DFT results

## magnetite (ferrosoferric oxide) in No. 227
HSE06+D3 results
remark: D3 may have made this false
energy of formation: -1.76 eV per atom
experiment: formation enthalpy = -1118 kJ/mol (cubic)

## LiBO2 in P21/c
r2SCAN+rVV10 results
energy of formation: -2.57 eV per atom
experiment: formation enthalpy = -1032.2 kJ/mol (298.15 K)